DFT results

hexagonal Al1 Bi2 Cu12 Zn1 in No. 187, under uniaxial strain of -1.6% in the [11-20] direction
functional: PET-MAD-S 1.6 (machine-learned potential)
strain energy per atom: 0.821 meV atom⁻¹
σ_uniaxial (tensile > 0): -1.220 GPa

MgH2MoO5 in P-1, +2% uniaxial strain along [001]
functional: MACE-MPA-0+D3(BJ) (machine-learned potential)
strain energy per atom: 1.375 meV atom⁻¹
σ_uniaxial (tensile > 0): 1.782 GPa

Si7C in Amm2, -3.6% biaxial strain in the (001) plane, other dimensions held
functional: Tersoff (force field)
strain energy per atom: 38.96 meV atom⁻¹
average in-plane stress (tensile positive): -10.99 GPa

orthorhombic Ge1 O6 Si2 in No. 21, +2.4% [100] uniaxial strain, lateral dimensions fixed
functional: PET-OMat-S (machine-learned potential)
strain energy per atom: 5.075 meV atom⁻¹
σ_uniaxial (tensile > 0): 4.485 GPa

WMoS4, sheet, +0.75% biaxial strain in its plane
functional: Stillinger-Weber (force field)
strain energy per atom: 1.421 meV atom⁻¹
average in-plane stress (tensile positive): 1.054 N/m

A15 Mo3Ir, (001) in-plane biaxial strain of +2.4%, no out-of-plane cell relaxation
functional: MACE-MPA-0 (machine-learned potential)
strain energy per atom: 26.77 meV atom⁻¹
average in-plane stress (tensile positive): 10.51 GPa

gallium(II) selenide (GaSe), 2D sheet, uniaxial strain of -0.5% parallel to the shortest primitive vector
functional: PET-MAD-S 1.6 (machine-learned potential)
strain energy per atom: 0.186 meV atom⁻¹
uniaxial stress as force per unit width (positive for tension): -0.382 N/m

hexagonal Mo1 Se1 Te1 in No. 187, ε_biax = -1% in the (0001) plane
functional: DFT (LDA)
strain energy per atom: 2.719 meV atom⁻¹
average in-plane stress (tensile positive): -2.054 GPa

orthorhombic O10 Ta3 V1 in No. 38, under +1.5% shear between [001] and [100]
functional: DFT (r2SCAN)
strain energy per atom: -0.373 meV atom⁻¹
shearing stress (τ): -0.191 GPa

YSc2AlN4 in I-4m2, +0.75% uniaxial strain along [100]
functional: SevenNet-0+D3(BJ) (machine-learned potential)
strain energy per atom: 0.547 meV atom⁻¹
σ_uniaxial (tensile > 0): 1.998 GPa

BiCuSeO in P4/nmm, -0.8% uniaxial strain along [100]
functional: PET-MAD-S 1.6 (machine-learned potential)
strain energy per atom: 0.355 meV atom⁻¹
σ_uniaxial (tensile > 0): -0.791 GPa

Sr2SnS4 in Ama2, -2% uniaxial strain along [100]
functional: DFT (r2SCAN)
strain energy per atom: 1.367 meV atom⁻¹
σ_uniaxial (tensile > 0): -0.770 GPa